DFT results

Compound; Space group; Case; Functional; Remark; Calculated band-gap energy [eV]; observed
Li2Nb2Se3S; P3m1; (11-20) surface, 3.4 Å film; r2SCAN+D3(BJ)-ATM; -; 0.00; -
Ru₃ZnSi₂; No. 123; -; HSE06; -; 0.00; -
UMoB₄; No. 65; -; PBEsol+SOC; -; 0.00; -
Li₂O (lithium oxide); No. 225; (311) face, 18.0 Å film; r2SCAN+D3(BJ)-ATM; -; 3.11; bulk Li2O (Fm-3m): band gap = 8.0 eV (single crystal)
KICl₂ (potassium dichloroiodate); No. 15; (001) face, 4.3 Å film; HSE06; -; 3.81; -
FeMnPtPd2Ni3; Pm; -; HSE06; doubtful: the cell isn't fully relaxed; 0.00; -
Cs2K2ZnBi2; R-3m; -; TPSSh; -; 1.12; -
AgCuCdSnSe4; C2; -; HSE06; -; 0.61; -
PtPd2Te3Se3; P3m1; -; WC; -; 0.00; -
IrCo₄Al₅(110) surface; No. 123; 6.1 Å film; PBEsol; -; 0.00; -
Fr₂NaLiTe₂; No. 115; -; PBEsol; -; 1.76; -
Ti5Si; R32; (10-10) surface, 4.3 Å film; HSE06; -; 0.00; -